With r²SCAN+U+rVV10, we obtain for KLiMoCl6 (Cc, No. 9) a saturation magnetization of 0.098 T.
With r2SCAN meta-GGA, we obtain for antiperovskite Fe3CuN a saturation magnetization of 1.72 T and a spin polarization P at the Fermi energy of -74 %. In the lab, Fe3CuN (Pm-3m) shows a saturation magnetisation of 1.6992 T (300 K, 10 nm thick polycrystalline film).
With r2SCAN meta-GGA, we obtain for V4Ru5In (P4/mmm, No. 123) a saturation magnetization of 0.18 T and a spin polarization P at the Fermi energy of 65 %.
Calculations on NiCrAsO6 (P4_2nm, No. 102) with r²SCAN+U yield a saturation magnetization of 0.42 T and a spin polarization P at the Fermi energy of 100 %.
With r²SCAN+rVV10, we obtain for CuC32N8Cl16 (C2/m, No. 12) a saturation magnetization of 0.014 T.
With r2SCAN meta-GGA, we obtain for Sc4AuGeC2 (P-6m2, No. 187) a saturation magnetization of 0.053 T and a spin polarization P at the Fermi energy of 40 %.
Calculations on Na3Ac2PuSe6 (C2/m, No. 12) with r²SCAN+rVV10 yield a saturation magnetization of 0.17 T.
With r2SCAN meta-GGA, we obtain for Cs3MnH6 (Fm-3m) a saturation magnetization of 0.23 T and a spin polarization P at the Fermi energy of 99 %.